First-principles data

| formula | theory | log10 p (cm^-3) | acceptor ionisation energy [eV] | log₁₀(compensating charge density/cm⁻³) | chemical-potential supersaturation [eV] |
|---|---|---|---|---|---|
| 10^20.37 cm⁻³ Na-doped SnS from growth at 670 °C and anion share 1 | VASP (PBEsol with hybrid band edges) | 20.37 | 0.00140 | 16.57 | -0.0755 |